DFT results

| Crystal | Symmetry | Functional | r2SCAN superconducting critical temperature from the anisotropic Eliashberg equations with any spin–orbit coupling (SOC) correction applied [K] |
|---|---|---|---|
| Ca3Al2Ge2 | Immm | anisotropic Eliashberg theory in r²SCAN | 0.0 |
| ScCu2P2 | P-3m1 | anisotropic Eliashberg theory in r²SCAN | 0.0 |
| HoRu2SiC | Cmcm | anisotropic Eliashberg theory in r²SCAN | 0.6 |
| Nb8Ru | I4/mmm | anisotropic Eliashberg theory in r²SCAN | 5.2 |